Calculated properties

NbBr5 + N2H4 → Nb(NH2NH)Br4 + HBr (gas-phase protonolysis)
functional: ωB97X-D3(BJ)
Nb-N distance (new bond in the first product): 1.92 Å
Nb-N Mayer bond order (new bond in the first product): 1.52
Hirshfeld charge on the Nb in the first product: 0.63 e
H-Br distance (new bond in the second product): 1.42 Å
H-Br Mayer bond order (new bond in the second product): 0.99